Q: What does RPBE//r²SCAN+rVV10 give for the removal of one surface atom as ZrO2(g) on initially pristine ZrN (100), with 7.2 N per nm² replaced by O (0.84 nm² cell) (remark: not checked against measurements; an upper bound)?
A: The E_removal (easiest site found, any ligands from the surface) is 6.25 eV.

Task: estimate the r²SCAN+rVV10 result for the removal of one surface atom as SiCl(g) on initially bare 4H-SiC(11-20), after adsorbing 1.9 Cl per nm² (1.07 nm² cell) (remark: not checked against measurements; an upper bound).
Answer: E_removal (easiest site found, any ligands from the surface) 6.04 eV

Task: estimate the r²SCAN+rVV10 result for the removal of one surface atom as NbI(g) on I adsorbed on clean Nb(110), coverage 9.8 nm⁻² (0.92 nm² cell) (remark: not checked against measurements; a rebuilt layer, which a real surface needn't reach; an upper bound).
Answer: E_removal (easiest site found, any ligands from the surface) 5.65 eV